transition-state theory on r2SCAN+rVV10 run on amorphous SiO2 with 4.1 OH per nm², reaction C2H5O* + H2 → EtOH + H* at a full inhibitor layer of ethanol (bound by EtOH + OH* → C2H5O* + H2O; 3.4 per nm²), 1.45 nm² cell, gas at 10 Pa (remark: this method missed its lab check on layers' densities and losses; one patch of a glass that a learned potential made; the saddle covers only part of the step; the slab has a lower form) finished: Arrhenius Ea of the reaction from the adsorbed state at 250 °C = 2.24 eV, log₁₀ of the Arrhenius prefactor for the surface reaction starting from the adsorbed state, in s⁻¹, at 250 °C = 10.1, log10(k/s⁻¹) from the adsorbed state at 250 °C = -11.4, log10(k_−1/s⁻¹) for the reverse step at 250 °C = 0.6, log10 γ (γ = reaction probability per collision) at 250 °C = -23.6
transition-state theory on HSE06-D3(BJ)//r2SCAN+rVV10 run on amorphous Si₃N₄ film surface with NH₂ and NH site densities of 4.3 and 4.3 nm⁻², respectively, reaction N-H* + Hf(OtBu)4 → N-Hf(OtBu)3* + tBuOH (Hf(OtBu)4 = tetrakis(tert-butoxo)hafnium) at a full inhibitor layer of acetylacetone (enol) (bound by Hacac + NH2* → C5H7O2* + NH3; 3.4 per nm²), less one molecule per cell,, 10 Pa gas pressure, 1.16 nm² cell (remark: not checked against measurements; a higher saddle may lie on the way; crowded by its periodic images; its edge-sharing tetrahedra may be unusually reactive; one patch of a glass that a learned potential made; the slab has a lower form; with estimated vibrations) finished: Arrhenius Ea of the reaction from the adsorbed state at 250 °C = 4.23 eV, log10(k/s⁻¹) from the adsorbed state at 250 °C = -27.7